{"compound": "silver", "space_group": "No. 225", "system": "cleavage fracture on a (111) plane decorated with Ge_Ag substitutional defects, 3.42 Ge atoms/nm² (1 per 4 primitive surface cells), charge-neutral supercell, cleaved between atomic layers 2.37 Å apart", "method": "PBEsol on rescaled r²SCAN geometries", "remark": "not checked against measurements", "relaxed work of separation W_sep (both surfaces combined) [J/m^2]": 1.87}
{"compound": "gas-phase dissociation ZrCpCl → ZrCp + Cl", "method": "ωB97M-V//ωB97X-D3(BJ)", "remark": "not checked against measurements; a ground state's spin is unsure", "bond dissociation energy at 0 K [eV]": 5.63}